{"formula": "regular Si-O bond near the interface of HfO2/nitrided SiO2 on Si(001)", "case": "1.4 Å into the amorphous SiO2 from interface 2, the first interface of SiO2 with HfO2, total charge 0, reaction: Si-O + H2O → Si-OH + H-O", "xc": "RPBE", "remark": "one path at one site in one model; the reactants have a lower arrangement; not checked against measurements", "energy of the initial state with respect to the neutral site plus free H2O [eV]": 0.35}
{"formula": "missing O atom near the interface of a SiO2 film on Ge(001)", "case": "0.5 Å into the amorphous SiO2 from interface 1, total charge 0, reaction: Si-Ge + H2O → Si-OH + H-Ge", "xc": "RPBE", "remark": "one path at one site in one model; may include a change elsewhere in the stack; not checked against measurements", "energy of the initial state with respect to the neutral site plus free H2O [eV]": 0.09, "E_FS relative to neutral site + H2O(g) [eV]": 0.40}
{"formula": "normal Si-O bond close to the Si(001)/SiO2 interface", "case": "0.5 Å into the Si from interface 1, total charge 0, reaction: Si-O + H2O → Si-OH + H-O", "xc": "r²SCAN+rVV10", "remark": "one path at one site in one model; not checked against measurements", "energy of the initial state with respect to the neutral site plus free H2O [eV]": -0.46, "transition-state energy, E_TS, with the bare neutral site and H2O in the gas phase as the energy zero [eV]": 1.03, "E_FS relative to neutral site + H2O(g) [eV]": 0.27}
{"formula": "an O vacancy near the interface of amorphous SiO2 on β-Ga2O3(-201)", "case": "5.1 Å into the amorphous SiO2 from interface 1, total charge 0, reaction: Si-Si + H2O → Si-OH + H-Si", "xc": "r²SCAN+rVV10", "remark": "one path at one site in one model; an end point may not be fully relaxed; not checked against measurements", "energy of the initial state with respect to the neutral site plus free H2O [eV]": -0.04, "transition-state energy, E_TS, with the bare neutral site and H2O in the gas phase as the energy zero [eV]": 1.21}